krypton [Fm-3m] (biaxially strained by +3% in the (111) plane, cell otherwise fixed) was studied in mBEEF, where its CBM effective mass equals 0.56 mₑ. Experiment gives unstrained Kr (solid, Fm-3m) an electron mass of 0.5 m_e (from Wannier series of methyl iodide impurity, impurity absorption spectra).

GePtS₃Se [Pm] was studied in GGA-PBEsol, where its CBM effective mass equals 0.54 mₑ.

Bi2Te3 [P-3m1] (+2% biaxial strain in the (0001) plane, other dimensions held) was studied in r2SCAN+D3(BJ), where its CBM effective mass equals 0.14 mₑ. In experiments on unstrained Bi2Te3 (tetradymite, R-3m), the electron mass is 0.58 m_e (density-of-states).

H₆Rb₂Si [Fm-3m] was studied in r2SCAN+D3(BJ), where its CBM effective mass equals 0.44 mₑ.

Within GGA-PBEsol, O₆Pb₂ScTa [P4/mmm] (remark: doubtful) is found to have a CBM effective mass of 0.44 mₑ.

Within GGA-PBEsol, Na2ZnBr4 [Cmmm] (-1% biaxial strain in the (001) plane) is found to have a CBM effective mass of 0.36 mₑ.

Within mBJ, Ag₂Bi₂O₄Se₂Zr [I4/mmm] ((001) biaxial strain, ε = +1.5%) is found to have a CBM effective mass of 0.28 mₑ.

strontium orthovanadate [C2] ((001) biaxial strain, ε = +1.6%) was studied in SOGGA11 (remark: doubtful), where its CBM effective mass equals 2.59 mₑ.

Within r2SCAN+D3(BJ), COSe [R3m] ((10-10) biaxial strain, ε = +1.5%) (remark: doubtful) is found to have a CBM effective mass of 1.56 mₑ.

Ge₂SbScTe₅ [P3m1] was studied in LDA (remark: doubtful), where its CBM effective mass equals 0.20 mₑ.

Within GGA-PBEsol, GeC [P3m1] (at 2 GPa) is found to have a CBM effective mass of 0.46 mₑ.

Within r²SCAN, AlCl₆Cs₂Tl [Fm-3m] ((111) biaxial strain, ε = -0.75%) (remark: doubtful) is found to have a CBM effective mass of 0.44 mₑ.

Within HISS+SOC, Cd₂HfN₄Zr [P2/m] (remark: doubtful) is found to have a CBM effective mass of 0.76 mₑ.

Within r²SCAN, BaBi₄CaMg₄ [Cmme] is found to have a CBM effective mass of 0.34 mₑ.

Within GGA-PBEsol, O₉Pb₃Ti₂Zr [Pm] (+1.6% [001] uniaxial strain) (remark: doubtful) is found to have a CBM effective mass of 0.97 mₑ.

Mg₄O₈SnTi [P-1] ((001) biaxial strain, ε = -1%) was studied in GGA-PBEsol, where its CBM effective mass equals 0.92 mₑ.

Ga4Al3P4As3 [Imm2] was studied in r²SCAN, where its CBM effective mass equals 0.39 mₑ.

Within mTASK, gallium sesquisulfide [I4₁md] (-2% [001] uniaxial strain) is found to have a CBM effective mass of 0.69 mₑ.

Within r²SCAN, Li8SF6 [R-3] is found to have a CBM effective mass of 0.71 mₑ.

Within r2SCAN+D3(BJ), C₆H₈F₄Hg₂N₂ [P-1] (remark: doubtful: two programs disagree under rVV10) is found to have a CBM effective mass of 1.35 mₑ.

AsKSr [P4/nmm] (in the KSrSb lattice) was studied in HSE, where its CBM effective mass equals 0.21 mₑ.

AuO₂Sc [R-3m] was studied in GGA-PBEsol (remark: doubtful), where its CBM effective mass equals 0.36 mₑ.

Within GGA-PBEsol, CdCs₂HSb [P2₁/m] is found to have a CBM effective mass of 0.37 mₑ.

Within r²SCAN, TlAlPAs [Cm] is found to have a CBM effective mass of 0.07 mₑ.